{"compound": "oxygen vacancy in TiN(001)/monoclinic HfO₂(010)/TiN(001) capacitor stack with 7.5 nm⁻² of additional oxygen", "system": "in monoclinic HfO₂, 4.4 Å from the outermost electrode layer at interface 2, site with 3 Hf nearest neighbours, areal density 9.4×10¹³ cm⁻²", "method": "r²SCAN", "remark": "one site in one model; not checked against measurements", "defect formation energy, EF set by the metal electrode, μ from the total energy of the O₂ molecule [eV]": 4.81, "gettering energy of this site's O into the electrode on an inner N site, the N moving towards the interface or into it (negative if exothermic) [eV]": 4.11, "reaction energy for O scavenging from this site by an existing N vacancy in the electrode (negative = exothermic) [eV]": -0.37, "interface segregation energy of O from this site, nearer interface (negative if favourable) [eV]": 2.50}